Simulation summary

compound	case	functional	remark	partial charge of the attacked selenium from Bader analysis [e]	Bader charge on the leaving Se atom [e]	Bader charge of the fluorine from the molecule [e]	net atomic charge of the transferred H from Bader analysis [e]
GeSe2 with an amorphous structure	reaction Se-Se + HF → Se-F + H-Se of one molecule with one Se-Se bond, at one 2.31 Å bond picked as typical, with the attacked Se bonded to 1 Se and 1 Ge, and the leaving Se to 1 Se and 1 Ge at an angle of 100° to the bond, at the transition state	r2SCAN+rVV10	a learned potential made the glass; the attacked bond doesn't fully break	0.26	0.07	-0.69	0.12